Calculated properties

formula; symmetry; system; theory; remark; result
Ba1 Ca1 O4 Pd1; #10; -; HSE; -; volume 16.5 Å^3/atom
In3SbTe2; Immm; at 0.5 GPa; BLYP; -; DOS near EF (about ±0.2 eV) 0.358 states/eV per atom
Al1 Ir1 Li2 O4; #10; +2% equibiaxial strain in (100), other strain components zero; GGA-PBEsol; -; static dielectric constant 26.2
Hg4 Mg1 S1 Te4; #119; (001) in-plane biaxial strain of -0.75%; MACE-MPA-0 (machine-learned potential); -; volume 34.3 Å^3/atom
Ca2 Rh1 Si1; #38; -; GGA-PBEsol; -; "lowest optical-branch frequency at the BZ center (negative for an imaginary mode) 95.88 cm⁻¹; electron-phonon coupling constant λ 0.374; electronic mean free path ℓ at 300 K 6.040 nm"
FrAgHgS2; I-4m2; -; GGA-PBEsol; doubtful: the gap is so narrow that the bands may be inverted; harmonic mean of the directional hole effective masses 0.266 m_0
VRh2Ir; P4/mmm; -; PET-OMAD-S (machine-learned potential); without LO-TO splitting; highest optical phonon frequency at Γ 233 cm⁻¹
BAlAs2; Pmm2; +1.5% biaxial strain in the (001) plane; r²SCAN; -; lowest optical-branch frequency at the BZ center (negative for an imaginary mode) 82.33 cm⁻¹
Ag1 Sc2 Zn1; #63; -; HISS; -; calculated band gap Eg 0.00 eV
Cd1 Hg1 S2; #122; -; r²SCAN; -; volume 25.7 Å^3/atom
Ir1 Sn1 Te1; #14; at the lattice parameters of IrSnSe; HSE12; -; calculated band gap Eg 0.66 eV
KRbLiVTe4; I-4; -; SCAN+rVV10; -; harmonic mean of the directional hole effective masses 1.150 m_0
Zn2SeS; P-4m2; 2 + 2 superlattice; GGA-PBEsol; -; "lattice thermal conductivity perpendicular to the c axis at 300 K 16.92 W/mK; lattice thermal conductivity in the c direction at 300 K 14.25 W/mK; average κL at 300 K (isotopically pure) 16.75 W/mK"
Al1 Hf2 Rh6 Sc3; #71; (010) in-plane biaxial strain of -1.2%; MACE-MPA-0 (machine-learned potential); -; "energy difference ΔE with respect to the unstrained lattice 2.397 meV/atom; avg. in-plane stress (+ = tension) -1.913 GPa"
Ga1 Ru2 V1; #123; -; r²SCAN; -; "DOS near EF (about ±0.2 eV) 0.373 states/eV per atom; average band velocity magnitude at EF 3.679 10⁵ m/s"
As1 Mn1 S4; #12; -; rVV10; -; calculated band gap Eg 0.00 eV